1. Tl6Al2Ga4S3Se9 (space group Cm): MACE-MPA-0 (machine-learned potential) (remark: doubtful: it includes the strain energy of another functional's geometry) mixing energy relative to Tl2Ga2SSe3 and Tl2Al2SSe3 in the P3m1 structure -6.550 meV atom⁻¹